formula	symmetry	system	theory	remark	result	measured
FeSc5	C2/m, no. 12	-	r²SCAN+rVV10	-	density of states within about 0.2 eV of the Fermi level 1.048 states/eV per atom	-
Sn2Zn2CaBa	Imm2, no. 44	-	vdW-DF3-opt1	doubtful: it includes the strain energy of another functional's geometry	formation energy -0.5 eV/atom	-
Be2HgZnSe4	Cm	(010) surface, 7.7 Å film	HISS+SOC	-	theoretical smallest direct gap 3.103 eV	-
silicon dioxide (SiO2)	Cmc21, no. 36	-	DFT (LDA)	doubtful: it includes the strain energy of another functional's geometry	formation energy -3.1 eV/atom	SiO2 (α-quartz): formation enthalpy -910.7 kJ/mol (298 K, assessed for consistency with phase equilibria)
Mo2WTa	P4/mmm, no. 123	(110)-oriented surface, 4.5 Å film	hybrid DFT (HSE06)	-	work function 4.5 eV	-
Ru3CoZr4Si4	P-1, no. 2	-	DFT (PBEsol)	doubtful: it relaxed to a cell whose proportions differ from the given one's by over 8%	density of states within about 0.4 eV of the Fermi level 0.550 states/eV per atom; shear modulus (Hill average) 96.38 GPa; Young's modulus (Hill average) 248.1 GPa; highest zone-centre vibration of the computed cell 423.6 cm⁻¹; energy of mixing from ZrCoSi and ZrRuSi in the Cmcm structure -0.229 meV/atom; Poisson's ratio (Hill average) 0.287	-
Ga2BaGe2	Cmcm, no. 63	(100)-oriented surface, 8.8 Å film	hybrid DFT (HSE06)	-	theoretical band gap 0.0 eV	-
La2CoGe2	C2/m	neutral La vacancy (8-fold site), 30-atom cell	r²SCAN+rVV10	-	density of states within about 0.4 eV of the Fermi level 0.827 states/eV per atom	-
YNiCuSi2	I-4m2	(100) surface, 7.9 Å film	DFT (PBEsol)	-	surface energy 2.0 J/m2	-
FeTa3	Pm-3n, no. 223	-	MACE-MPA-0 (machine-learned potential)	-	volume 16 Å³/atom	-
strontium titanium oxide (SrTiO3)	Imma, no. 74	Ni-for-Ti substitution, 1 in 6	DFT (r2SCAN)	-	lattice constant a 5.487 Å; lattice constant b 7.758 Å; lattice constant c 5.488 Å; mean distance from the doped site to its 6 nearest neighbours 1.893 Å; change in volume per atom -1.985 %	-
Cd2HgZn3Te6	Pm	-	DFT (r2SCAN)	-	theoretical widest gap near the Fermi level 0.935 eV; theoretical gap between filled and empty levels 0.935 eV	-